| Compound | Space group | Functional | Remark | Result | expt. |
|---|---|---|---|---|---|
| HgCdBe2S4 | I-4 | GLLB-SC | - | direction-averaged hole mass mh (harmonic mean) 0.663 m₀ | - |
| Al3InS4 | P63mc | r2SCAN+D3(BJ) | - | direction-averaged hole mass mh (harmonic mean) 0.699 m₀ | - |
| Rb2SeCl4Br2 | I4/mmm | r²SCAN | - | direction-averaged hole mass mh (harmonic mean) 1.529 m₀ | - |
| RbCsAg3AuSb2 | Cm | r²SCAN | - | direction-averaged hole mass mh (harmonic mean) 0.354 m₀ | - |
| IrYH6 | R-3m | DFT-LDA | - | direction-averaged hole mass mh (harmonic mean) 0.247 m₀; arithmetic mean of the Voigt and Reuss shear moduli 56.27 GPa; Hill Young's modulus EH 140.9 GPa; c11 190.6 GPa; c12 51.11 GPa | - |
| AlInSi2O7 | C2 | vdW-DF-cx | doubtful | direction-averaged hole mass mh (harmonic mean) 2.277 m₀ | - |
| Sr4SeTe2S | Cmmm | TASK | - | direction-averaged hole mass mh (harmonic mean) 0.497 m₀ | - |
| Sb2Ti4O11 | C2/m | vdW-DF3-opt2 | doubtful | direction-averaged hole mass mh (harmonic mean) 2.624 m₀ | - |
| SnZrSr2O6 | C2/m | GGA-PBEsol | doubtful | direction-averaged hole mass mh (harmonic mean) 2.104 m₀ | - |
| In3AlTe4 | I422 | HISS | - | direction-averaged hole mass mh (harmonic mean) 0.257 m₀ | - |
| AgRbTe | P-6m2 | r²SCAN | - | direction-averaged hole mass mh (harmonic mean) 0.261 m₀ | - |
| CaSr2F6 | Immm | GGA-PBEsol | doubtful | direction-averaged hole mass mh (harmonic mean) 2.360 m₀ | - |
| Ba2CdC3N6 | C2/m | DFT-LDA | - | direction-averaged hole mass mh (harmonic mean) 1.150 m₀ | - |
| ZnSbS3 | C2/m | r2SCAN+D3(BJ) | - | direction-averaged hole mass mh (harmonic mean) 0.672 m₀ | - |
| Y2ScAlO6 | R-3 | GGA-PBEsol | - | direction-averaged hole mass mh (harmonic mean) 0.979 m₀; arithmetic mean of the Voigt and Reuss shear moduli 79.21 GPa; Hill Young's modulus EH 203.0 GPa; c11 336.1 GPa; c12 138.1 GPa | - |
| AlRhTiMg | F-43m | MS1 | - | direction-averaged hole mass mh (harmonic mean) 0.926 m₀ | - |
| RhIrP2S2 | P21 | r²SCAN | doubtful | direction-averaged hole mass mh (harmonic mean) 0.582 m₀ | - |
| Ba6Se3Te2S | C2/m | AM05 | - | direction-averaged hole mass mh (harmonic mean) 0.471 m₀ | - |
| RbNaLi2S2 | P4mm | PBEsol+SOC | doubtful | direction-averaged hole mass mh (harmonic mean) 1.131 m₀ | - |
| MgLi2SiSSe3 | Cm | GGA-PBEsol | doubtful | direction-averaged hole mass mh (harmonic mean) 1.034 m₀ | - |
| CsGeSbI6 | P312 | GGA-PBEsol | doubtful | direction-averaged hole mass mh (harmonic mean) 3.459 m₀ | - |
| Be2SnSiAs4 | I-4 | vdW-DF-cx | - | direction-averaged hole mass mh (harmonic mean) 0.184 m₀ | - |
| MgCaAsH | P4/nmm | r²SCAN | - | direction-averaged hole mass mh (harmonic mean) 0.695 m₀ | - |
| AgK3Rb2O2Te | Pmm2 | HSE | doubtful | direction-averaged hole mass mh (harmonic mean) 1.817 m₀ | - |
| Cd2PCl2 | C2/m | GGA-PBEsol | doubtful | direction-averaged hole mass mh (harmonic mean) 0.971 m₀ | - |
| SnCa3S4 | P4/mmm | GGA-PBEsol | doubtful: the gap is so narrow that the bands may be inverted | direction-averaged hole mass mh (harmonic mean) 0.074 m₀ | - |
| HfV2WO10 | P4 | DFT-LDA | doubtful | direction-averaged hole mass mh (harmonic mean) 0.592 m₀ | - |
| K2NaI3 | I4/mmm | r²SCAN | - | direction-averaged hole mass mh (harmonic mean) 1.136 m₀ | - |
| GeSb2S4 | R-3m | r²SCAN | doubtful | direction-averaged hole mass mh (harmonic mean) 0.606 m₀ | - |
| ZrCaO3 | Cmcm | GGA-PBEsol | - | direction-averaged hole mass mh (harmonic mean) 0.951 m₀; arithmetic mean of the Voigt and Reuss shear moduli 68.25 GPa; Hill Young's modulus EH 176.9 GPa; VRH Poisson's ratio 0.296; longitudinal acoustic velocity (polycrystalline average) 7.017 km/s; aggregate shear-wave velocity VS 3.776 km/s | ZrCaO3 (Pnma): Young's modulus = 180 GPa (ceramic) |
| TlCu2BSe4 | I-4 | HSE | - | direction-averaged hole mass mh (harmonic mean) 0.206 m₀ | - |
| In2Ga2Se3Te | Cm | DFT-LDA | doubtful: the gap is so narrow that the bands may be inverted | direction-averaged hole mass mh (harmonic mean) 0.073 m₀ | - |